{"compound": "Ce-substituted InGaZnO4 (R3m, 25% of the In sublattice, 3.1×10²¹ cm⁻³)", "system": "crystal with Ga and Zn in separate layers, periodic array of neutral dopants, at the undoped r2SCAN lattice, no spin-orbit coupling", "method": "r²SCAN", "remark": "the same calculation in HSE06 missed its lab check; dopant states pin the Fermi level, so the carrier count is an estimate", "calculated dopant-induced band-gap change ΔEg between host-derived band edges [eV]": 0.300}
{"compound": "RuAl", "space_group": "Pm-3m", "system": "(3 -1 1) surface, unreconstructed, vicinal to Al-ended (100), second lowest-energy edge termination in PBEsol at midway chemical potentials, whose least coordinated atom is Al with 4 neighbours, with 1 more Al atom per period than the crystal and its terraces would have", "method": "r2SCAN+rVV10 on rescaled PBEsol geometries", "remark": "not checked against measurements", "E_surf (chemical potentials midway between the pure elements' limits) [J/m²]": 2.52}
{"compound": "wurtzite Al0.67Sc0.33N with Lu on 8.33% of the cation sites", "system": "stress-free, one quasi-random Al28Sc16Lu4N48 cell, single domain", "method": "DFT-LDA", "remark": "not checked against measurements", "stiffness matrix element C11 [GPa]": 287, "stiffness matrix element C12 [GPa]": 160, "stiffness matrix element C13 [GPa]": 143, "stiffness matrix element C33 [GPa]": 167, "stiffness matrix element C44 [GPa]": 101}
{"compound": "amorphous InGaZnO_x (In/Ga/Zn molar ratio 1/2/1)", "system": "H atom (neighbours Zn at 1.86 Å (which has 3 O), In at 2.09 Å (5 O); nearest O at 2.67 and 2.71 Å; H at 0.930 Å) at an O vacancy holding two H (charge +1; as H2; the missing O was bonded to 2 In, 1 Ga and 1 Zn; nearest metals Zn at 2.3 Å, In at 2.3 Å, In at 2.5 Å, Ga at 2.5 Å and In at 3.3 Å)", "method": "LAK on r2SCAN geometries", "remark": "not checked against measurements; a learned potential made the glass; this form is never the stable one in HSE06", "¹H a_iso [MHz]": 227, "smallest-magnitude eigenvalue of the ¹H hyperfine matrix [MHz]": 213, "intermediate-magnitude principal value of the ¹H hyperfine tensor [MHz]": 219, "¹H hyperfine coupling tensor principal component (largest in magnitude) [MHz]": 249}
{"compound": "neutral Cs atom interacting with a neutral Au atom in vacuum", "system": "lowest electronic state found, head-on collision, by centre-of-mass energy", "method": "scalar-relativistic ωB97M-V", "remark": "not checked against measurements", "distance of closest approach at 1000 eV [Å]": 0.780, "distance of closest approach at 3000 eV [Å]": 0.573}
{"compound": "amorphous oxide of Ga and Zn in the atomic ratio 1:1", "system": "Zn atom (bonded to 4 O at 1.97 to 2.03 Å), defect-free, quenched sample 2", "method": "r²SCAN", "remark": "such values missed their lab check; a learned potential made the glass", "electric quadrupole interaction constant C_Q(⁶⁷Zn) [MHz]": 10.7, "asymmetry parameter η of the electric field gradient tensor": 0.21}
{"compound": "gaseous Si(O)HMe", "system": "name: hydrido(methyl)oxosilicon", "method": "binary-encounter-Bethe (BEB) theory on Hartree-Fock orbitals with an ωB97M-V threshold", "remark": "not checked against measurements", "maximum total electron-impact ionization cross section [Å²]": 7.56, "energy of the electron-impact ionisation cross-section maximum [eV]": 78}
{"compound": "amorphous oxide of In and Ga in the atomic ratio 1:2", "system": "O atom (bonded to 2 In and 1 Ga; 2.03 Å from the defect) at an O vacancy (charge 0; the missing O was bonded to 4 In; nearest metals In at 1.9 Å, In at 2.1 Å, In at 2.2 Å, Ga at 3.3 Å and In at 3.6 Å)", "method": "HSE06 on r2SCAN geometries", "remark": "such values missed their lab check; a learned potential made the glass", "C_Q(¹⁷O) [MHz]": 5.41}
{"compound": "vacancy-compensated Ba-doped ZrO2 in the antipolar Pbca structure, 3.12% Ba on cation sites, 1.56% V_O on O sites", "system": "clamped to the polar phase's (111) plane at -1% biaxial strain, in its own lowest orientation, one quasi-random Zr31BaO63 cell", "method": "HSE06 on r2SCAN+rVV10 geometries", "remark": "not checked against measurements", "energy referenced to the polar Pca21 film [meV per formula unit]": -14.6}
{"compound": "H2PO4⁻-mediated Ge–O cleavage of Ge(OH)3-OSiH3, a cluster model of oxidized SiGe, in aqueous solution", "system": "3 further explicit waters, etchant at 1 mol/L, associative path", "method": "r2SCAN-D4/SMD//B3LYP-D4", "remark": "this method missed its lab check; the change with temperature is unreliable", "log₁₀(k_TST/s⁻¹) per bond (80 °C, [etchant] = 1 M)": 8.2, "log₁₀(k_TST/s⁻¹) per bond (160 °C, [etchant] = 1 M)": 7.1}
{"compound": "amorphous In-Ga oxide (In:Ga = 1:5)", "system": "O atom (bonded to 2 Ga; to 3 Ga without the defect; 2.11 Å from the defect) at an O vacancy holding one H (charge +1; as H on metal; the missing O was bonded to 3 Ga; nearest metals Ga at 2.0 Å, Ga at 2.2 Å, Ga at 2.7 Å, Ga at 3.0 Å and Ga at 3.3 Å)", "method": "r²SCAN", "remark": "such values missed their lab check; a learned potential made the glass; includes a lasting rearrangement of the glass; the sign means little, as η is near 1", "C_Q(¹⁷O) [MHz]": 4.48, "asymmetry parameter η of the electric field gradient tensor": 0.97}
{"compound": "a-SiO2 (4.1 OH/nm²)", "system": "reaction Ru(chd)(CO)3 → Ru(chd)(CO)2* + CO (Ru(chd)(CO)3 = tricarbonyl(1,3-cyclohexadiene)ruthenium) at a full inhibitor layer of butylphosphonic acid (bound by BuPO3H2 + OH* → PC4H10O3* + H2O; 3.4 per nm²), less one molecule per cell,, 1.45 nm² cell", "method": "rev-vdW-DF2//r2SCAN+rVV10", "remark": "not checked against measurements; one patch of a glass that a learned potential made; the slab has a lower form", "reaction energy with the products still adsorbed, referenced to the separated reactants [eV]": 1.30, "ΔE, separated reactants → separated products [eV]": 1.44}